Computed values

Q: What does r2SCAN meta-GGA give for Mg2Zn3S4Te [R3m, #160] (+1.5% biaxial strain in the (0001) plane)?
A: The energy relative to the unstrained cell is 3.698 meV/atom and the mean in-plane stress, positive in tension is 1.706 GPa.

Q: What does PET-MAD-S 1.6 (machine-learned potential) give for C54 TiGe2 [Fddd] (+0.5% biaxial strain in the (001) plane)?
A: The energy relative to the unstrained cell is 0.317 meV/atom and the mean in-plane stress, positive in tension is 0.656 GPa.

Task: estimate the DFT (PBEsol) result for Cs4BaSr3Bi4 [I-42m, #121] (-0.8% biaxial strain in the (001) plane).
Answer: energy relative to the unstrained cell 0.418 meV/atom and mean in-plane stress, positive in tension -0.171 GPa

Q: What does DFT-LDA give for 4H-zinc sulfide [P6_3mc, #186] (-1.2% uniaxial strain along [11-20])?
A: The energy relative to the unstrained cell is 0.823 meV/atom and the uniaxial stress, positive in tension is -1.172 GPa.

Task: estimate the GFN1-xTB (tight binding) result for cubic aluminum phosphide (+1.5% biaxial strain in the (111) plane).
Answer: energy relative to the unstrained cell 4.160 meV/atom and mean in-plane stress, positive in tension 2.064 GPa

Q: What does AM05 give for ordered Ge0.3Si0.7 [R3m, #160] (+1.5% biaxial strain in the (0001) plane)?
A: The energy relative to the unstrained cell is 5.764 meV/atom and the mean in-plane stress, positive in tension is 2.889 GPa.

Q: What does DFT (PBEsol) give for AlBNAs [R3m] (-1% biaxial strain in the (11-20) plane)?
A: The energy relative to the unstrained cell is 2.991 meV/atom and the mean in-plane stress, positive in tension is -3.827 GPa.

Task: estimate the vdW-DF3-opt2 result for rock-salt InSe [Fm-3m] (+1.5% biaxial strain in the (001) plane) (remark: doubtful: the k-mesh, or the interpolation on it, may be too coarse).
Answer: energy relative to the unstrained cell 3.312 meV/atom and mean in-plane stress, positive in tension 0.971 GPa

Q: What does DFT (PBEsol) give for zinc titanium nitride [I-42d, #122] (+1.5% biaxial strain in the (001) plane)?
A: The energy relative to the unstrained cell is 2.375 meV/atom and the mean in-plane stress, positive in tension is 2.325 GPa.

Q: What does PET-OMat-S (machine-learned potential) give for V2Ni [Fmmm] (-1% biaxial strain in the (010) plane)?
A: The energy relative to the unstrained cell is 2.041 meV/atom and the mean in-plane stress, positive in tension is -2.811 GPa.

Task: estimate the PET-MAD-S 1.6 (machine-learned potential) result for Ti4ZnInN2 [P-6m2, #187] (-2% uniaxial strain along [1-100]).
Answer: energy relative to the unstrained cell 3.962 meV/atom and uniaxial stress, positive in tension -4.655 GPa

Task: estimate the r2SCAN meta-GGA result for Al3PAsSb [P3m1, #156] (+2.4% biaxial strain in the (11-20) plane).
Answer: energy relative to the unstrained cell 12.91 meV/atom and mean in-plane stress, positive in tension 3.490 GPa